Simulation summary

When the (110) surface of CaPd5As2 [Immm] is calculated with r²SCAN, the work function is 3.86 eV. When tetragonal Ti2AuAl (111) [P4/mmm] is calculated with r²SCAN, the work function is 4.39 eV. We ran PBEsol on the (21-30) surface of BaNbS3 [P63/mmc] and found that its work function is 4.04 eV. When rhombohedral Na2CuIn2 (0001) [R-3m] is calculated with r²SCAN, the work function is 2.30 eV.